formula & space group & theory & static relative permittivity \\
\hline
Hf2 S1 Se3 & P-3m1 & r²SCAN and r²SCAN+rVV10 & 30 \\